Crystal	Symmetry	Case	Theory	ΔEf [eV]
ordered W0.5Mo1.5C	P2, no. 3	point defect O_i[0], 24-site supercell, all Δμ = 0 relative to the elemental phases	DFT (r2SCAN)	-0.1
Ti3In	Fm-3m, no. 225	point defect Ti_In[0], 32-atom host supercell, Ti-rich regime	DFT (PBEsol)	0.4
Ba2Pd4AuSb3	P-4m2, no. 115	point defect v_Sb[0] (5-fold site), 30-site supercell, all Δμ = 0 relative to the elemental phases	PET-MAD-S 1.6 (machine-learned potential)	2.7
FeSb4	C2221, no. 20	point defect Fe_i[0], 30-atom host supercell, Fe-rich regime	MACE-MPA-0 (machine-learned potential)	0.7